Simulation summary

1. clean copper (111) surface, reaction SiH3(nBu) → C4H11Si* + H* (by C-H scission; SiH3(nBu) = butylsilane), 0.88 nm² supercell: r²SCAN+rVV10 net Bader charge of the reacting Cu atom at the TS 0.16 e, net Bader charge of the reacting C atom at the TS -0.90 e, net Bader charge of the reacting H atom at the TS -0.14 e